DFT results

isolated slab with 6 metal-atom layers built from bulk P21/c ZrO2 in the (001) orientation, (2×1) slab cell, clean, 1 Zn-for-Zr substitution and 1 V_O per 54 Å² surface unit cell, dopants at the slab centre by one-shot HSE06 on r²SCAN+rVV10 orbitals and geometries (remark: not checked against measurements; the doped film is only metastable) → Zn solution energy with wurtzite ZnO as source and monoclinic ZrO2 as sink 1.637 eV per Zn